boron oxyfluoride(010) surface (Pmn2_1) by r2SCAN+D4 → VBM depth below vacuum 10.75 eV
α-ZrNCl (Pmmn), (001) surface by r2SCAN+rVV10 → VBM depth below vacuum 6.76 eV